Calculated properties

| Crystal | System | Functional | Remark | Result |
|---|---|---|---|---|
| an Al vacancy near the interface of pseudomorphic Al0.5Ga0.5N on GaN(0001) | 1.6 Å into the Al0.5Ga0.5N from interface 1, the Ga face, (0001), of GaN against Al0.5Ga0.5N, at a site bonded to 4 N | DFT-HSE06 | one site in one model; a metastable level; the defect moves or rebonds away from this site; a broken-symmetry spin state; this method missed its lab check | (+2/+1) charge transition level above the VBM of GaN 0.89 eV; (+2/+1) charge transition level below the CBM of GaN 2.32 eV; (+2/+1) charge transition level above the VBM of Al0.5Ga0.5N 1.21 eV; (+2/+1) charge transition level below the CBM of Al0.5Ga0.5N 2.94 eV |
| Si on Ga's site with added H near the interface of pseudomorphic Al0.25Ga0.75N on GaN(0001) | 4.2 Å into the Al0.25Ga0.75N from interface 1, the Ga face, (0001), of GaN against Al0.25Ga0.75N | DFT-r2SCAN | one site in one model; a metastable level in HSE06; the passivant doesn't stay bonded at the defect; the same calculation in HSE06 missed its lab check | (+1/0) charge transition level above the VBM of GaN 0.84 eV |
| a Ga dangling bond (backed by three N) with added Br near the interface of SiO2 on the polar faces of GaN | 0.7 Å into the GaN from interface 1, the Ga face, (0001), of GaN against SiO2 | DFT-r2SCAN | one site in one model; one charge is only metastable; a lower structure may be missing; the passivant doesn't stay bonded at the defect; the defect moves or rebonds away from this site; the same calculation in HSE06 missed its lab check | (0/-1) charge transition level above the VBM of GaN 2.90 eV |
| H-decorated V_O near the interface between HfO2 and GaN(0001) | 0.8 Å into amorphous HfO2 from interface 1 (Ga face, (0001), of GaN) | DFT-r2SCAN | one site in one model; a metastable level in HSE06; the glass itself may hold the carrier; the passivant doesn't stay bonded at the defect; includes a wider rearrangement of the stack; the same calculation in HSE06 missed its lab check | (+2/+1) charge transition level above the VBM of GaN 0.26 eV |
| N_O centre near the interface of Al2SiO5-capped GaN(0001) | in a-Al2SiO5, 0.8 Å from interface 1 with the Ga face (0001) of GaN, bonded to 2 Al and 1 Ga | TASK | one site in one model; not converged with the cell's size; the same calculation in HSE06 missed its lab check | (+2/0) charge transition level above the VBM of GaN 0.61 eV |
| H-decorated V_O near the interface between Al2O3 and GaN(0001) | 2.7 Å into amorphous Al2O3 from interface 1 (Ga face, (0001), of GaN) | TASK | one site in one model; one charge is only metastable; includes a wider rearrangement of the stack; the same calculation in HSE06 missed its lab check | (+1/-1) charge transition level above the VBM of GaN 3.41 eV; (0/-1) charge transition level above the VBM of GaN 3.13 eV |
| an N dangling bond (backed by two Si) near the interface of Si3N4 on the polar faces of GaN | 5.3 Å into the amorphous Si3N4 from interface 1, the Ga face, (0001), of GaN against Si3N4 | HISS | one site in one model; the same calculation in HSE06 missed its lab check | (+1/0) charge transition level above the VBM of GaN 2.17 eV; (0/-1) charge transition level above the VBM of GaN 2.38 eV |